HISS predicts that the N–Sn complex (N<sub>O</sub>–Sn<sub>In</sub>) in monoclinic InGaZnO<sub>4</sub> (indium gallium zinc oxide) (P2/m) (with its cations ordered, on the In site with 6 O neighbours at a mean 2.19 Å and the O site with 1 Ga + 3 In neighbours at a mean 2.15 Å, net spin 1 μB at charge +3 and 2 μB at charge +2, in a metastable form at charge +2) (remark: it has rearranged away from the named sites; one charge is never the lowest (negative U); the pair isn't bound at some charges; such values missed their lab check) has a vertical photoionization energy (electron release from charge +2) of 2.17 eV and a vertical emission energy if radiative (hole capture at charge +2) of 1.87 eV. DFT (r2SCAN) gives the Si–vacancy complex (Si<sub>Hf</sub>–Vac<sub>O</sub>) in monoclinic hafnium(IV) oxide (on the O site with 3 Hf neighbours at a mean 2.08 Å, net spin 0 μB at charge +2 and 1 μB at charge +1) (remark: one charge is never the lowest (negative U); such energies were too low in their lab check) a vertical photoionization energy (electron release from charge +1) of 2.50 eV. HISS gives antisite N on the B sublattice in c-boron nitride (net spin 0 μB at charge 0 and 1 μB at charge -1) (remark: a lower electronic state was found; such values missed their lab check) a vertical photoionization energy (electron release from charge -1) of 3.65 eV and a vertical emission energy if radiative (hole capture at charge -1) of 3.01 eV. DD-r2SCAN predicts that B on Mg's site in MgO (Fm-3m) (net spin 0 μB at charge +1 and 1 μB at charge 0) (remark: such values missed their lab check) has a vertical photoionization energy (electron release from charge 0) of 4.05 eV and a vertical emission energy if radiative (hole capture at charge 0) of 4.57 eV. DFT (r2SCAN) predicts that Sb on Hf's site in HfZrO4 (Pc) (net spin 1 μB at charge -2 and 0 μB at charge -3, in a metastable form at charge -2) (remark: one charge is never the lowest (negative U); the same atoms are lower as another defect; such energies were too low in their lab check) has a vertical photoionization energy (electron release from charge -3) of 1.68 eV. hybrid DFT (HSE06) gives La-site Cr in hexagonal lanthanum sesquioxide (P-3m1) (net spin 0 μB at charge +3 and 1 μB at charge +2) (remark: the host also self-traps holes; such energies were too low in their lab check) a vertical photoionization energy (hole release from charge +3) of 2.14 eV. DFT (r2SCAN) predicts that Al-site Mo in α-aluminum(III) oxide (net spin 2 μB at charge -1 and 1 μB at charge -2) (remark: such energies were too low in their lab check) has a vertical photoionization energy (electron release from charge -2) of 1.30 eV and a vertical emission energy if radiative (hole capture at charge -2) of 5.85 eV. DFT (r2SCAN) predicts that Y on Ti's site in anatase TiO2 (I41/amd) (net spin 2 μB at charge +1 and 1 μB at charge 0) (remark: the same atoms are lower as another defect; the host also self-traps holes; such energies were too low in their lab check) has a vertical photoionization energy (hole release from charge +1) of 1.31 eV.